Simulation summary

GGA-PBEsol predicts that hexagonal RbVI$_3$ [P6$_3$/mmc] (remark: not the ground state; without LO-TO splitting) has a top zone-centre optical mode of 245 1/cm.

SevenNet-0+D3(BJ) (machine-learned potential) gives tetragonal SrTaNO$_2$ [P4mm] (remark: without LO-TO splitting) a top zone-centre optical mode of 638 1/cm.

r2SCAN meta-GGA gives triclinic LuMoO$_4$Cl [P$\bar{1}$] (-1% biaxial strain in the (001) plane) (remark: without LO-TO splitting) a top zone-centre optical mode of 977 1/cm.

HSE06 hybrid DFT gives LuNa2GaS4 [I-4] (remark: without LO-TO splitting) a top zone-centre optical mode of 356 1/cm.

MACE-MPA-0 (machine-learned potential) predicts that tetragonal TaMo$_8$ [I4/mmm] (at 4.5 GPa) (remark: without LO-TO splitting) has a top zone-centre optical mode of 268 1/cm.

HSE06 hybrid DFT predicts that tetragonal Hf$_3$Ni$_2$Cu [P4/mmm] (remark: without LO-TO splitting) has a top zone-centre optical mode of 158 1/cm.

GGA-PBEsol predicts that Ba2CoGa [R3m] (remark: without LO-TO splitting) has a top zone-centre optical mode of 201 1/cm.

GGA-PBEsol predicts that rhombohedral Ga$_7$N$_2$P$_2$As$_3$ [R3m] (remark: without LO-TO splitting) has a top zone-centre optical mode of 578 1/cm.

HSE06 hybrid DFT gives rhombohedral TiZrCrMo$_3$ [R3m] (remark: without LO-TO splitting) a top zone-centre optical mode of 349 1/cm.

PET-OMAD-S (machine-learned potential) predicts that Ca3Sn2PbTe6 [C2/m] (+1% biaxial strain in the (001) plane, other dimensions held) (remark: without LO-TO splitting) has a top zone-centre optical mode of 160 1/cm.

PET-MAD-S 1.6 (machine-learned potential) gives Ca4Zn2SbAsBi2 [Cm] (remark: without LO-TO splitting) a top zone-centre optical mode of 253 1/cm.

PET-MAD-S 1.6 (machine-learned potential) predicts that V3SnC2 [P63/mmc] (remark: without LO-TO splitting) has a top zone-centre optical mode of 642 1/cm.

HSE06 hybrid DFT predicts that Sn5C [P3m1] (remark: without LO-TO splitting) has a top zone-centre optical mode of 539 1/cm.

DFT-LDA predicts that tetragonal CuAl$_3$P$_2$Se$_2$ [P$\bar{4}$m2] (remark: without LO-TO splitting) has a top zone-centre optical mode of 452 1/cm.

GGA-PBEsol gives tetragonal La$_6$MnZnN$_2$ [I4/mmm] (+2.4% biaxial strain in the (110) plane, other dimensions held) (remark: without LO-TO splitting) a top zone-centre optical mode of 348 1/cm.

HSE06 hybrid DFT predicts that hexagonal Hf$_2$InN [P6$_3$/mmc] (+3% biaxial strain in the (11-20) plane) (remark: without LO-TO splitting) has a top zone-centre optical mode of 541 1/cm.